First-principles data

| Formula | System | Theory | Remark | (+2/0) charge-state transition level above the valence-band edge of β-Ga₂O₃ [eV] |
|---|---|---|---|---|
| an O vacancy with added S near the interface of amorphous Al2O3 on β-Ga2O3(-201) | 1.1 Å into the amorphous Al2O3 from interface 1 | HISS | one site in one model; includes a wider rearrangement of the stack; the same calculation in HSE06 missed its lab check | 2.72 |